Calculated properties

1. TiNbPt2 [P4/mmm]: r²SCAN states at Fermi level with spin-orbit coupling 0.61 per eV per atom, cohesive energy with spin-orbit coupling 6.16 eV/atom
2. Au2 Ca1 Zn1 [Pnma, No. 62]: r²SCAN states at Fermi level with spin-orbit coupling 0.37 per eV per atom
3. Au2 Ca1 In2 [Pnma, No. 62]: r²SCAN states at Fermi level with spin-orbit coupling 0.35 per eV per atom
4. Au1 Pd3 Zn6 [P2<sub>1</sub>/m, No. 11]: r²SCAN states at Fermi level with spin-orbit coupling 0.30 per eV per atom
5. Ga1 Ge3 Hf1 Sc1 [Amm2, No. 38]: r²SCAN states at Fermi level with spin-orbit coupling 0.37 per eV per atom
6. Ca2 Cu3 Ga4 Pt1 [P-4m2, No. 115]: r²SCAN states at Fermi level with spin-orbit coupling 0.41 per eV per atom
7. La1 Pd1 Sb1 [P6<sub>3</sub>/mmc, No. 194]: r2SCAN+rVV10 states at Fermi level with spin-orbit coupling 0.18 per eV per atom
8. Bi1 Pd5 [Cmme, No. 67]: r²SCAN states at Fermi level with spin-orbit coupling 0.58 per eV per atom
9. SrAu5Si2 [Immm]: r²SCAN states at Fermi level with spin-orbit coupling 0.29 per eV per atom
10. Ba6 Pt1 Rh1 Sr2 [Fm-3m, No. 225]: r²SCAN states at Fermi level with spin-orbit coupling 0.93 per eV per atom
11. Sr2NiPt3Sn4 [P-4m2]: r²SCAN states at Fermi level with spin-orbit coupling 0.46 per eV per atom
12. Hf1 Pd2 Zn2 [C2/c, No. 15]: r²SCAN states at Fermi level with spin-orbit coupling 0.34 per eV per atom
13. Li1 N4 Pu2 Sr1 [Cmcm, No. 63]: r²SCAN states at Fermi level with spin-orbit coupling 0.34 per eV per atom
14. Au2 Pd1 Te6 [P-31m, No. 162]: r2SCAN+rVV10 states at Fermi level with spin-orbit coupling 0.55 per eV per atom
15. Br4 Fr8 I3 [C2/m, No. 12]: r2SCAN+rVV10 states at Fermi level with spin-orbit coupling 0.09 per eV per atom
16. Ga1 Sc4 Te3 [P2/c, No. 13]: r²SCAN states at Fermi level with spin-orbit coupling 0.37 per eV per atom
17. Hf1 Ir1 Ti4 [C2/m, No. 12]: r²SCAN states at Fermi level with spin-orbit coupling 0.82 per eV per atom, cohesive energy with spin-orbit coupling 5.58 eV/atom
18. Pt3 Ti2 Zn2 [R-3m, No. 166]: r²SCAN states at Fermi level with spin-orbit coupling 0.49 per eV per atom, cohesive energy with spin-orbit coupling 4.71 eV/atom
19. Hf2 Sn1 Zn2 [Cmmm, No. 65]: r²SCAN states at Fermi level with spin-orbit coupling 0.46 per eV per atom
20. Ba1 Bi1 Sr1 [F-43m, No. 216]: r2SCAN+rVV10 states at Fermi level with spin-orbit coupling 0.55 per eV per atom
21. Cr2 Ir3 Os3 [Pm, No. 6]: r²SCAN states at Fermi level with spin-orbit coupling 0.59 per eV per atom, cohesive energy with spin-orbit coupling 6.30 eV/atom
22. Sn4SbTe7 [P-3m1]: r2SCAN+rVV10 states at Fermi level with spin-orbit coupling 0.45 per eV per atom
23. Ge1 Mn2 Pt5 [Pbam, No. 55]: r²SCAN states at Fermi level with spin-orbit coupling 0.16 per eV per atom
24. Ca4 Mg1 Sn3 [I4/mcm, No. 140]: r²SCAN states at Fermi level with spin-orbit coupling 0.75 per eV per atom
25. Cr1 S8 Tl3 U3 [R-3m, No. 166]: r2SCAN+rVV10 states at Fermi level with spin-orbit coupling 0.38 per eV per atom
26. Co5 Pt1 Sc6 [Cmmm, No. 65]: r²SCAN states at Fermi level with spin-orbit coupling 0.35 per eV per atom, cohesive energy with spin-orbit coupling 4.85 eV/atom
27. La2NiAu3 [Pmm2]: r²SCAN states at Fermi level with spin-orbit coupling 0.71 per eV per atom
28. Al5 Bi1 Sr5 [P-6m2, No. 187]: r²SCAN states at Fermi level with spin-orbit coupling 0.09 per eV per atom
29. As4 Co1 La2 Pt3 [P-4m2, No. 115]: r²SCAN states at Fermi level with spin-orbit coupling 0.23 per eV per atom
30. Ir1 S5 Y6 [C2/m, No. 12]: r²SCAN states at Fermi level with spin-orbit coupling 0.61 per eV per atom, cohesive energy with spin-orbit coupling 5.84 eV/atom
31. Ge4 Ir1 La2 Ru3 [P-4m2, No. 115]: r²SCAN states at Fermi level with spin-orbit coupling 0.41 per eV per atom
32. Co1 Ir3 La2 Si4 [P-4m2, No. 115]: r²SCAN states at Fermi level with spin-orbit coupling 0.57 per eV per atom, cohesive energy with spin-orbit coupling 5.97 eV/atom